DFT results

[DFT (PBE)] cubic AuInAl (F-43m): formation enthalpy = -0.25 eV/atom
[HSE06@PBE] Hg2MgZn3Se6 (Cc): calculated band gap Eg = 1.47 eV
[SCAN] rhombohedral WMn (R-3m) (remark: not the ground state; doubtful: it includes the strain energy of another functional's geometry): total energy with respect to the Cmm2 structure = 225.3 meV per atom
[r2SCAN meta-GGA] hexagonal FeSb (P6_3/mmc), magnetic moments reversed on every other (0001) plane (remark: doubtful: it includes the strain energy of another functional's geometry): relative energy vs. the run started from ferromagnetic order = 182.8 meV per Fe atom